According to hybrid DFT (HSE06), a nearest-neighbor La_Al–C_Al pair in alpha-aluminium oxide (charge 0, spin 1/2, about C1 symmetry, nucleus: O with 1 C at 1.34 Å and 2 Al at 1.90 to 2.05 Å, 1.34 Å from the atom with the most spin) has a ¹⁷O isotropic hyperfine coupling constant of -36.2 MHz, an electron–nuclear dipolar coupling constant T for ¹⁷O (A∥ = A_iso + 2T) of -13.5 MHz, a ¹⁷O quadrupolar coupling constant CQ of -8.07 MHz, a nuclear quadrupole coupling asymmetry η of 0.60, a site spin magnetisation (Voronoi-cell integration) of 0.069 electrons and a PAW-sphere s spin population of the atom of 0.004 electrons.
According to r2SCAN on HSE06 geometries, a Co_Zr center in m-zirconium oxide (charge 0, spin 5/2, about C1 symmetry, nucleus: O with 1 Co at 2.07 Å and 3 Zr at 2.16 to 2.28 Å, 2.07 Å from the atom with the most spin) (remark: in a test radical the isotropic part was over 25% off the all-electron value) has a ¹⁷O isotropic hyperfine coupling constant of -10.8 MHz and an electron–nuclear dipolar coupling constant T for ¹⁷O (A∥ = A_iso + 2T) of -3.44 MHz.
According to r2SCAN on HSE06 geometries, Ag on Hf's site in HfZrO4 (Pc) (polar orthorhombic phase, Hf and Zr in alternate (001) planes, charge -2, spin 1/2, about C1 symmetry, nucleus: O with 2 Zr at 2.11 to 2.29 Å and 2 Hf at 2.15 to 2.24 Å, 4.5 Å from the atom with the most spin) (remark: in a test radical the isotropic part was over 25% off the all-electron value) has a ¹⁷O isotropic hyperfine coupling constant of -4.83 MHz and an electron–nuclear dipolar coupling constant T for ¹⁷O (A∥ = A_iso + 2T) of -2.31 MHz.
At the r2SCAN on HSE06 geometries level, a nearest-neighbor V_Mg–Ti_Mg pair in MgO (magnesia) (charge -2, spin 1, about C2v symmetry, nucleus: O with 6 Mg at 2.10 to 2.12 Å, 4.76 Å from the atom with the most spin, mean of 4 alike) (remark: in a test radical the isotropic part was over 25% off the all-electron value) shows a ¹⁷O isotropic hyperfine coupling constant of -0.42 MHz and an electron–nuclear dipolar coupling constant T for ¹⁷O (A∥ = A_iso + 2T) of -0.12 MHz.
At the hybrid DFT (HSE06) level, F on O's site next to Zr on Hf's site in HfO2 (Pca21) (charge 0, spin 1/2, on the O site with 3 Hf at a mean 2.10 Å, about C1 symmetry, nucleus: O with 3 Hf at 2.13 to 2.18 Å and 1 Zr at 2.19 Å, 2.19 Å from the atom with the most spin) (remark: the electron may be partly the host's own) shows a ¹⁷O isotropic hyperfine coupling constant of -2.51 MHz, an electron–nuclear dipolar coupling constant T for ¹⁷O (A∥ = A_iso + 2T) of -6.53 MHz, a ¹⁷O quadrupolar coupling constant CQ of 0.77 MHz, a nuclear quadrupole coupling asymmetry η of 0.82, a site spin magnetisation (Voronoi-cell integration) of 0.078 electrons and a p-orbital spin population in the atom's PAW sphere of 0.019 electrons.
According to r2SCAN on HSE06 geometries, a nearest-neighbor Zn_Ga–Sn_Ga pair in beta-gallia (C2/m, #12) (charge +1, spin 1/2, on the Ga site with 4 O at a mean 1.84 Å and the Ga site with 6 O at a mean 2.00 Å, about Cs symmetry, nucleus: O with 3 Ga at 1.84 to 1.92 Å, 2.78 Å from the atom with the most spin, mean of 2 alike) (remark: in a test radical the isotropic part was over 25% off the all-electron value) has a ¹⁷O isotropic hyperfine coupling constant of -1.96 MHz and an electron–nuclear dipolar coupling constant T for ¹⁷O (A∥ = A_iso + 2T) of -4.40 MHz.
According to PBEsol on HSE06 geometries, Ru on Ge's site in rutile GeO2 (P42/mnm) (charge 0, spin 1, about D2h symmetry, nucleus: O with 2 Ge at 1.86 to 1.90 Å and 1 Ru at 1.95 Å, 1.95 Å from the atom with the most spin, mean of 4 alike) has a ¹⁷O isotropic hyperfine coupling constant of -1.76 MHz, an electron–nuclear dipolar coupling constant T for ¹⁷O (A∥ = A_iso + 2T) of -8.28 MHz, a ¹⁷O quadrupolar coupling constant CQ of 6.01 MHz and a site spin magnetisation (Voronoi-cell integration) of 0.099 electrons.
At the DD-PBE0 on HSE06 geometries level, a nearest-neighbor N_O–B_Si pair in zircon-type hafnium orthosilicate (charge +3, spin 1/2, about C1 symmetry, nucleus: O with 1 B at 1.41 Å and 2 Hf at 2.13 to 2.34 Å, 2.58 Å from the atom with the most spin) shows a ¹⁷O isotropic hyperfine coupling constant of 0.00 MHz, an electron–nuclear dipolar coupling constant T for ¹⁷O (A∥ = A_iso + 2T) of -1.72 MHz, a ¹⁷O quadrupolar coupling constant CQ of -4.45 MHz and a site spin magnetisation (Voronoi-cell integration) of 0.011 electrons.
At the PBEsol on HSE06 geometries level, Hf on Si's site next to interstitial Li in α-quartz SiO2 (P3221) (charge 0, spin 1/2, about C2 symmetry, nucleus: O with 2 Si at 1.62 to 1.63 Å, 3.49 Å from the atom with the most spin, mean of 2 alike) (remark: this charge is never the stable one) shows a ¹⁷O isotropic hyperfine coupling constant of -11.8 MHz, an electron–nuclear dipolar coupling constant T for ¹⁷O (A∥ = A_iso + 2T) of -0.69 MHz, a ¹⁷O quadrupolar coupling constant CQ of -5.21 MHz and a site spin magnetisation (Voronoi-cell integration) of 0.014 electrons.
At the r2SCAN on HSE06 geometries level, an Ag_Ti center in rutile titania (charge 0, spin 1/2, about D2h symmetry, nucleus: O with 2 Ti at 1.89 to 1.90 Å and 1 Ag at 2.09 Å, 2.09 Å from the atom with the most spin, mean of 2 alike) (remark: this charge is never the stable one; in a test radical the isotropic part was over 25% off the all-electron value) shows a ¹⁷O isotropic hyperfine coupling constant of -88.7 MHz and an electron–nuclear dipolar coupling constant T for ¹⁷O (A∥ = A_iso + 2T) of -25.1 MHz.
At the hybrid DFT (HSE06) level, a Ti_La center in hexagonal lanthanum(III) oxide (charge 0, spin 1/2, about Cs symmetry, nucleus: O with 5 La at 2.45 to 2.80 Å, 3.35 Å from the atom with the most spin) shows a ¹⁷O isotropic hyperfine coupling constant of -1.62 MHz, an electron–nuclear dipolar coupling constant T for ¹⁷O (A∥ = A_iso + 2T) of -0.37 MHz, a ¹⁷O quadrupolar coupling constant CQ of 0.95 MHz, a nuclear quadrupole coupling asymmetry η of 0.17 and a site spin magnetisation (Voronoi-cell integration) of 0.003 electrons.
According to PBEsol on HSE06 geometries, a nearest-neighbor O_i–Mo_In pair in bixbyite indium sesquioxide (charge 0, spin 1/2, on the In site with 6 O at a mean 2.19 Å, about C1 symmetry, nucleus: O with 1 Mo at 1.80 Å and 2 In at 2.21 to 2.30 Å, part of the defect, 1.8 Å from the atom with the most spin) has a ¹⁷O isotropic hyperfine coupling constant of 0.60 MHz, an electron–nuclear dipolar coupling constant T for ¹⁷O (A∥ = A_iso + 2T) of 2.67 MHz, a ¹⁷O quadrupolar coupling constant CQ of 3.28 MHz and a site spin magnetisation (Voronoi-cell integration) of -0.010 electrons.
According to hybrid DFT (HSE06), a Zn_Y center in cubic yttrium(III) oxide (Ia-3, #206) (charge 0, spin 1/2, on the Y site with 6 O at a mean 2.28 Å, about C1 symmetry, nucleus: O with 1 Zn at 2.21 Å and 3 Y at 2.29 to 2.33 Å, 2.95 Å from the atom with the most spin) (remark: a lower, rearranged state exists) has a ¹⁷O isotropic hyperfine coupling constant of -6.31 MHz, an electron–nuclear dipolar coupling constant T for ¹⁷O (A∥ = A_iso + 2T) of -7.77 MHz, a ¹⁷O quadrupolar coupling constant CQ of -3.21 MHz, a nuclear quadrupole coupling asymmetry η of 0.16, a site spin magnetisation (Voronoi-cell integration) of 0.045 electrons and a PAW-sphere s spin population of the atom of 0.001 electrons.